Computed values

r2SCAN run on V12IrGe3 (Pmmm) finished: vanadium 3d density of states at the Fermi energy per eV per vanadium atom = 1.21, iridium 5d density of states at the Fermi energy per eV per iridium atom = 0.38, germanium 4s density of states at the Fermi energy per eV per germanium atom = 0.016, germanium 4p density of states at the Fermi energy per eV per germanium atom = 0.15
r2SCAN run on Hf2CP (P63/mmc) finished: hafnium 5d density of states at the Fermi energy per eV per hafnium atom = 0.58, carbon 2p density of states at the Fermi energy per eV per carbon atom = 0.093, phosphorus 3p density of states at the Fermi energy per eV per phosphorus atom = 0.16
r²SCAN+rVV10 run on Ba3SnBr2 (Immm) finished: barium 5d density of states at the Fermi energy per eV per barium atom = 0.16, tin 5s density of states at the Fermi energy per eV per tin atom = 0.001, tin 5p density of states at the Fermi energy per eV per tin atom = 0.31, bromine 4p density of states at the Fermi energy per eV per bromine atom = 0.004
r2SCAN run on ScTiSnN (P63mc) finished: scandium 3d density of states at the Fermi energy per eV per scandium atom = 0.47, titanium 3d density of states at the Fermi energy per eV per titanium atom = 0.96, tin 5s density of states at the Fermi energy per eV per tin atom = 0.029, tin 5p density of states at the Fermi energy per eV per tin atom = 0.23, nitrogen 2p density of states at the Fermi energy per eV per nitrogen atom = 0.052
r2SCAN run on Y4In5S13 (Pbam) finished: yttrium 4d density of states at the Fermi energy per eV per yttrium atom = 0.28, indium 5s density of states at the Fermi energy per eV per indium atom = 0.19, indium 5p density of states at the Fermi energy per eV per indium atom = 0.039, sulfur 3p density of states at the Fermi energy per eV per sulfur atom = 0.052
r2SCAN run on SrLaSi3 (Cmcm) finished: strontium 4d density of states at the Fermi energy per eV per strontium atom = 0.52, lanthanum 5d density of states at the Fermi energy per eV per lanthanum atom = 0.41, lanthanum 4f density of states at the Fermi energy per eV per lanthanum atom = 0.18, silicon 3p density of states at the Fermi energy per eV per silicon atom = 0.25
r2SCAN run on Ca3Zn3Ga (C2/m) finished: calcium 3d density of states at the Fermi energy per eV per calcium atom = 0.61, zinc 3d density of states at the Fermi energy per eV per zinc atom = 0.008, gallium 4s density of states at the Fermi energy per eV per gallium atom = 0.023, gallium 4p density of states at the Fermi energy per eV per gallium atom = 0.59
r2SCAN run on Ga6Ge5 (R-3c) finished: gallium 4s density of states at the Fermi energy per eV per gallium atom = 0.00, gallium 4p density of states at the Fermi energy per eV per gallium atom = 0.002, germanium 4s density of states at the Fermi energy per eV per germanium atom = 0.00, germanium 4p density of states at the Fermi energy per eV per germanium atom = 0.004
r2SCAN run on TiNbCuAu (P4mm) finished: titanium 3d density of states at the Fermi energy per eV per titanium atom = 0.68, niobium 4d density of states at the Fermi energy per eV per niobium atom = 1.14, copper 3d density of states at the Fermi energy per eV per copper atom = 0.12, gold 5d density of states at the Fermi energy per eV per gold atom = 0.052
r²SCAN+rVV10 run on RaMnBi2 (I4/mmm) finished: radium 6d density of states at the Fermi energy per eV per radium atom = 0.26, manganese 3d density of states at the Fermi energy per eV per manganese atom = 0.011, bismuth 6s density of states at the Fermi energy per eV per bismuth atom = 0.003, bismuth 6p density of states at the Fermi energy per eV per bismuth atom = 0.17
r2SCAN run on Cu7Zn4Ga (P-1) finished: copper 3d density of states at the Fermi energy per eV per copper atom = 0.082, zinc 3d density of states at the Fermi energy per eV per zinc atom = 0.009, gallium 4s density of states at the Fermi energy per eV per gallium atom = 0.078, gallium 4p density of states at the Fermi energy per eV per gallium atom = 0.39
r2SCAN run on CaPdTe (P63/mmc) finished: calcium 3d density of states at the Fermi energy per eV per calcium atom = 0.001, palladium 4d density of states at the Fermi energy per eV per palladium atom = 0.003, tellurium 5s density of states at the Fermi energy per eV per tellurium atom = 0.001, tellurium 5p density of states at the Fermi energy per eV per tellurium atom = 0.005
r2SCAN run on spinel CuCo2Se4 (Fd-3m) finished: copper 3d density of states at the Fermi energy per eV per copper atom = 0.31, cobalt 3d density of states at the Fermi energy per eV per cobalt atom = 0.54, selenium 4p density of states at the Fermi energy per eV per selenium atom = 0.46
r2SCAN run on TiNiPdAu (I-4m2) finished: titanium 3d density of states at the Fermi energy per eV per titanium atom = 0.72, nickel 3d density of states at the Fermi energy per eV per nickel atom = 0.25, palladium 4d density of states at the Fermi energy per eV per palladium atom = 0.098, gold 5d density of states at the Fermi energy per eV per gold atom = 0.081
r2SCAN run on La3Mg3Ni2 (C2/m) finished: lanthanum 5d density of states at the Fermi energy per eV per lanthanum atom = 1.13, lanthanum 4f density of states at the Fermi energy per eV per lanthanum atom = 0.088, nickel 3d density of states at the Fermi energy per eV per nickel atom = 0.27
r2SCAN run on ScFe6P4 (P-6m2) finished: scandium 3d density of states at the Fermi energy per eV per scandium atom = 0.28, iron 3d density of states at the Fermi energy per eV per iron atom = 0.75, phosphorus 3p density of states at the Fermi energy per eV per phosphorus atom = 0.12
r2SCAN run on NiAs-type PtSb (P63/mmc) finished: platinum 5d density of states at the Fermi energy per eV per platinum atom = 0.36, antimony 5s density of states at the Fermi energy per eV per antimony atom = 0.091, antimony 5p density of states at the Fermi energy per eV per antimony atom = 0.38
r2SCAN run on Ba2Ag4Sn3Sb (P-4m2) finished: barium 5d density of states at the Fermi energy per eV per barium atom = 0.52, silver 4d density of states at the Fermi energy per eV per silver atom = 0.093, tin 5s density of states at the Fermi energy per eV per tin atom = 0.043, tin 5p density of states at the Fermi energy per eV per tin atom = 0.80, antimony 5s density of states at the Fermi energy per eV per antimony atom = 0.099, antimony 5p density of states at the Fermi energy per eV per antimony atom = 0.43
r2SCAN run on Hf4WZn3 (P4/mmm) finished: hafnium 5d density of states at the Fermi energy per eV per hafnium atom = 0.57, tungsten 5d density of states at the Fermi energy per eV per tungsten atom = 0.55, zinc 3d density of states at the Fermi energy per eV per zinc atom = 0.010
r2SCAN run on Ti5VPt2 (P-4m2) finished: titanium 3d density of states at the Fermi energy per eV per titanium atom = 0.83, vanadium 3d density of states at the Fermi energy per eV per vanadium atom = 1.02, platinum 5d density of states at the Fermi energy per eV per platinum atom = 0.22
r2SCAN run on Ba2In2Ge2As (C2/m) finished: barium 5d density of states at the Fermi energy per eV per barium atom = 0.16, indium 5s density of states at the Fermi energy per eV per indium atom = 0.11, indium 5p density of states at the Fermi energy per eV per indium atom = 0.21, germanium 4s density of states at the Fermi energy per eV per germanium atom = 0.021, germanium 4p density of states at the Fermi energy per eV per germanium atom = 0.26, arsenic 4s density of states at the Fermi energy per eV per arsenic atom = 0.003
r2SCAN run on SnNb5Se8 (C2/m) finished: tin 5s density of states at the Fermi energy per eV per tin atom = 0.015, tin 5p density of states at the Fermi energy per eV per tin atom = 0.29, niobium 4d density of states at the Fermi energy per eV per niobium atom = 0.77, selenium 4p density of states at the Fermi energy per eV per selenium atom = 0.10
r2SCAN run on Ti2NbRh3 (P4/mmm) finished: titanium 3d density of states at the Fermi energy per eV per titanium atom = 1.48, niobium 4d density of states at the Fermi energy per eV per niobium atom = 1.08, rhodium 4d density of states at the Fermi energy per eV per rhodium atom = 0.58
r2SCAN run on Ba7In(BO3)6 (R-3) finished: barium 5d density of states at the Fermi energy per eV per barium atom = 0.045, indium 5s density of states at the Fermi energy per eV per indium atom = 0.005, indium 5p density of states at the Fermi energy per eV per indium atom = 0.010, boron 2p density of states at the Fermi energy per eV per boron atom = 0.003, oxygen 2p density of states at the Fermi energy per eV per oxygen atom = 0.64